Computed values

Crystal & Space group & System & Functional & Voronoi spin population of the atom [electrons] & s contribution to the site's PAW-sphere spin magnetisation [electrons] & Spin-up minus spin-down p occupation in the atom's PAW sphere [electrons] & d-orbital spin population in the atom's PAW sphere [electrons] \\
\hline
diamond cubic Si & Fd-3m & C on Si's site next to interstitial Co, charge 0, spin 1/2, about C2v symmetry, nucleus: Si with 4 Si at 2.33 to 2.40 Å and 1 Co at 2.34 Å, 2.34 Å from the atom with the most spin, mean of 2 alike & HSE06 & 0.016 & 0.001 & 0.013 & -0.003 \\